1. In2YBa2O3 (P4/nmm, tetragonal): DFT (r2SCAN) ΔE_f -2.39 eV atom⁻¹
2. (02-21) α-Hg surface: r²SCAN+rVV10 vacuum work function 4.40 eV [expt.: Hg (solid, R-3m): work function 4.43 eV (polycrystal, 173 K)]
3. (10-11) SrAs surface (P-62m, hexagonal): DFT (r2SCAN) E_surf 0.76 J m⁻²
4. Al4PbCaSi4O16 (P-3, trigonal): r²SCAN+rVV10 shear modulus 46 GPa, elastic modulus 120 GPa
5. (10-1) Bi2BaO4 surface (C2/c, monoclinic): r²SCAN+U ionisation energy 4.94 eV
6. (120) Al2CO surface (Pna21, orthorhombic): DFT (r2SCAN) E_surf 1.91 J m⁻²
7. (001) VTaO5 surface (P4/n, tetragonal): r²SCAN+U+rVV10 ionisation energy 9.11 eV
8. Hf2C (P-3m1): DFT (r2SCAN) mean atomic volume 16.5 Å3/atom
9. YSe2 (P4/nmm): DFT (r2SCAN) density 5.95 g/cc, energy relative to competing phases 43 meV atom⁻¹, cohesive energy (E_coh) 4.85 eV atom⁻¹, N(E_F) 0.13 per eV per atom
10. Si33C31 (P-43m, cubic): DFT (r2SCAN) electronic contribution to the dielectric constant from r2SCAN 6.86
11. NdBi15SbOSe10 (Pm): r²SCAN+rVV10 ΔE_f -0.48 eV atom⁻¹
12. CsPb (I41/acd): r²SCAN+rVV10 theoretical band gap 0.61 eV
13. FeNi4N (Cmmm): DFT (r2SCAN) density 8.20 g/cc, energy relative to competing phases 118 meV atom⁻¹, cohesive energy (E_coh) 4.65 eV atom⁻¹, N(E_F) 0.78 per eV per atom
14. HfMgSi2Te6 (R3, rhombohedral): DFT (r2SCAN) bulk elastic modulus 18 GPa
15. Na2TlSb (Fm-3m): hybrid DFT (HSE06) theoretical band gap 0.79 eV
16. Y2Zr3CN4 (R3m): DFT (r2SCAN) magnetic moment per atom 0.00 Bohr magnetons per atom
17. Ga7Se10 (C2, monoclinic): r²SCAN+rVV10 ΔE_f -0.66 eV atom⁻¹
18. (0001) Ru3B2 surface (P63/mmc, hexagonal): DFT (r2SCAN) vacuum work function 4.24 eV
19. Zr3Ir2Au3Cd (Cm): DFT (r2SCAN) density 13.64 g/cc, cohesive energy (E_coh) 5.36 eV atom⁻¹, N(E_F) 0.318 per eV per atom
20. Ir9N2H6As9S9 (P21, monoclinic): rev-vdW-DF2 mean atomic volume 14.4 Å3/atom
21. WO2 (P63/mmc, hexagonal): r²SCAN+rVV10 magnetic moment per atom 0.00 Bohr magnetons per atom
22. Ni7O8 (Cmmm): hybrid DFT (HSE06) maximum magnetic moment on an individual atom 1.68 μB, volume magnetization μ_0M 0.00 T, energetic preference for ferromagnetism over the lowest-lying alternative ordering -86 meV per magnetic atom
23. CuVS3 (Pnma): DFT (r2SCAN) bulk elastic modulus 50 GPa
24. TaCrSrBaO6 (F-43m, cubic): r²SCAN+rVV10 density 7.32 g/cc, energy relative to competing phases 6 meV atom⁻¹, cohesive energy (E_coh) 6.54 eV atom⁻¹